First-principles data

Q: What does r2SCAN shifted to the HSE06 gap give for GaCrSe3 (Pnma)?
A: The calculated absorption threshold measured from the band-gap energy is 0.20 eV, the threshold energy for direct absorption of 10 per micrometer is 2.46 eV, the optical absorption coefficient for vertical transitions at a wavelength of 589 nm is 0.88 per μm and the ideal PCE at 0.5 μm absorber thickness (direct transitions only) is 18.5 %.

Q: What does r2SCAN+rVV10 give for K2CdBr3Cl (Immm)?
A: The principal EFG component Vzz at the K site is -0.68 ×10²¹ V/m², the asymmetry parameter η of the K EFG tensor is 0.36, the magnitude of the K quadrupole coupling constant is 0.997 MHz, the frequency of the uppermost K NQR line is 0.509 MHz, the principal EFG component Vzz at the Cd site is -2.91 ×10²¹ V/m² and the asymmetry parameter η of the Cd EFG tensor is 0.57.

Q: What does DFT-r2SCAN give for monoclinic LiO12P4Sm (C2/c)?
A: The compression modulus is 60 GPa.

Q: What does r2SCAN+rVV10 give for triclinic C12H23PSe (P-1)?
A: The volume is 8 Å3/atom.

Q: What does DFT-r2SCAN give for triclinic Fe2Ge4Sc3 (P-1)?
A: The net magnetic moment μ is 0.0 μB/atom.

Q: What does DFT-r2SCAN give for La2Sn2O7 (Fd-3m)?
A: The electron effective mass mn* (density of states) is 0.36 m_0, the effective DOS Nc (T = 300 K) is 5.5e+18 cm^-3, the energy separation to the next conduction band is 1.67 eV, the effective mass of a hole (m*h) is 2.0 m_0, the DOS effective mass m*_DOS (holes) is 4.3 m_0 and the effective density of states in the valence band at 300 K is 2.3e+20 cm^-3.

Q: What does DFT-r2SCAN give for tetragonal CoMn3Rh12 (P4/mmm)?
A: The mean atoms-in-molecules (AIM) charge on Mn is 0.92 e, the mean atoms-in-molecules (AIM) charge on Co is 0.51 e and the mean atoms-in-molecules (AIM) charge on Rh is -0.27 e.

Q: What does DFT-r2SCAN give for Sr3Co4Sn4 (I-43m)?
A: The plasma energy is 1.80 eV, the r.m.s. Fermi speed is 2.46 ×10⁵ m/s, the resistivity–mean free path product (ρλ) is 41.7 ×10⁻¹⁶ Ω m² and the degree of spin polarization of the current is 13 %.

Q: What does DFT-r2SCAN give for tetragonal AgCCoY2 (P4/mmm)?
A: The closest Co–C contact distance is 1.82 angstrom, the closest Y–C contact distance is 2.51 angstrom and the closest Y–Ag contact distance is 3.10 angstrom.

Task: estimate the r2SCAN+rVV10 result for monoclinic BiLaSe3 (P2_1/m).
Answer: C44 20.9 GPa, C55 13.0 GPa, C66 39.4 GPa, C15 -6.3 GPa, C25 -1.8 GPa and C35 -8.3 GPa

Q: What does r2SCAN+rVV10 shifted to the HSE06 gap give for orthorhombic C6H5BrN2O2 (Pna2_1)?
A: The threshold energy for direct absorption of 1 per micrometer is 2.84 eV, the calculated absorption threshold measured from the band-gap energy is 0.00 eV, the threshold energy for direct absorption of 10 per micrometer is 2.87 eV, the optical absorption coefficient for vertical transitions at a wavelength of 589 nm is 0.00 per μm and the ideal PCE at 0.5 μm absorber thickness (direct transitions only) is 6.3 %.

Task: estimate the DFT-r2SCAN result for triclinic KC4N3 (potassium tricyanomethanide) (P-1).
Answer: avg. Bader vol. (K) 20.5 Å³, avg. Bader vol. (C) 10.6 Å³ and avg. Bader vol. (N) 23.2 Å³

Task: estimate the DFT-r2SCAN result for orthorhombic Fe3Pd5 (Cmmm).
Answer: volume dependence of the magnetic moment, ∂ln m/∂ln V 0.28 and bulk modulus 179 GPa

Task: estimate the r2SCAN+U+rVV10 result for monoclinic Cl6MgTlV (C2/c).
Answer: me* 3.90 m_0

Task: estimate the DFT-r2SCAN result for Sc2Pt2In (Immm).
Answer: compression modulus 129 GPa

Task: estimate the DFT-HSE06 result for monoclinic Ba6SSe5 (C2/m).
Answer: calculated energy gap 2.8 eV